{"compound": "reaction Rh(C2H4)2(acac)* → Rh(CH3C(O)CHC(CH2)O)(C2H4)2* + H* on Rh(111) precovered with 11.4 Al per nm²", "system": "1.57 nm² cell, acac: acetylacetonate", "method": "harmonic transition-state theory on optB88-vdW//rev-vdW-DF2", "remark": "the same calculation in rev-vdW-DF2 missed its lab check on clean surfaces' barriers; the surface itself rearranges; it may split as it lands; the layer has a lower arrangement that the search missed; the barrier may be far too high, as the path may not begin at the reactant's lowest pose; the search may have missed a lower arrangement of the layer; may be too fast, as any rise to the separated fragments isn't counted", "decadic logarithm of the forward rate coefficient in s⁻¹ at 200 °C": -6.3, "decadic logarithm of the forward rate coefficient in s⁻¹ at 300 °C": -2.7, "decadic logarithm of the forward rate coefficient in s⁻¹ at 400 °C": -0.2}
{"compound": "elementary step RuOF₄* → RuF₄* + O* on B-covered Ru(0001) with 23.6 preadsorbed B atoms per nm²", "system": "periodic surface cell of 1.02 square nanometres", "method": "harmonic transition-state theory on optB88-vdW//rev-vdW-DF2", "remark": "the same calculation in rev-vdW-DF2 missed its lab check on clean surfaces' barriers; it may split as it lands; the layer has a lower arrangement that the search missed; the surface itself rearranges; the layer rearranges into a higher form than its reference, and a lower one may exist; the search may have missed a lower arrangement of the layer; may be too fast, as any rise to the separated fragments isn't counted; further bonds break past the saddle", "decadic logarithm of the forward rate coefficient in s⁻¹ at 200 °C": 10.3, "decadic logarithm of the forward rate coefficient in s⁻¹ at 300 °C": 10.7, "decadic logarithm of the forward rate coefficient in s⁻¹ at 400 °C": 11.0}
{"compound": "the reaction HI* → H* + I* on Ir(111) precovered with 1.9 (MeCp) per nm²", "system": "1.61 nm² cell", "method": "harmonic transition-state theory on optB88-vdW//rev-vdW-DF2", "remark": "the same calculation in rev-vdW-DF2 missed its lab check on clean surfaces' barriers; the saddle is mainly another motion than the bond's breaking", "decadic logarithm of the forward rate coefficient in s⁻¹ at 200 °C": 10.5, "decadic logarithm of the forward rate coefficient in s⁻¹ at 300 °C": 10.9, "decadic logarithm of the forward rate coefficient in s⁻¹ at 400 °C": 11.2, "log₁₀(k_−1/s⁻¹), reverse step, per site with θ = 1 for each reacting adsorbate, T = 300 °C": -2.9}
{"compound": "the reaction Mo((CH3)3CN)2Cl2* → Mo(CH3C(CH2)(CH3)N)((CH3)3CN)Cl2* + H* on Mo(110) precovered with 5.7 CH3 per nm²", "system": "1.75 nm² cell", "method": "harmonic transition-state theory on rev-vdW-DF2", "remark": "this method missed its lab check on clean surfaces' barriers; a ligand has nearly left the adsorbed molecule; may be too fast, as any rise to the separated fragments isn't counted", "decadic logarithm of the forward rate coefficient in s⁻¹ at 200 °C": 4.9, "decadic logarithm of the forward rate coefficient in s⁻¹ at 300 °C": 6.3, "decadic logarithm of the forward rate coefficient in s⁻¹ at 400 °C": 7.3}